First-principles data

LDA predicts that AgAl7 (#225) has a density of states within about 0.2 eV of the Fermi energy of 0.306 states/eV per atom.
GW (G0W0 from HSE06) gives In2Ga2B4AsP7 (#1) (P1-ordered, unlike-pair fraction 25%) a calculated energy gap of 0.88 eV.